Calculated properties

The band of the umbrella of CH3 bonded to C (mixed with the bend of CH bonded to two C and Ru; C-C stretch of CH bonded to two C and Ru; 2 modes per cell) at the reacting site before the step O-Ru(EtCp)* + N2H4 → O-Ru(NHNH2)* + EtCpH (earlier: Ru(EtCp)(dmpd) binds at O-H and loses dmpd as Hdmpd; dmpd = 2,4-dimethylpentadienyl) on α-cristobalite SiO2(101) slab bearing 4.9 single silanols (≡Si-OH) per square nanometer of surface (1.6 nm² cell) was studied in r2SCAN+rVV10 (remark: such values missed their lab check in r2SCAN+rVV10), where its ν̃_harm of the band's lowest-wavenumber component equals 1385 cm⁻¹ and its harmonic wavenumber of the highest mode in the band equals 1397 cm⁻¹.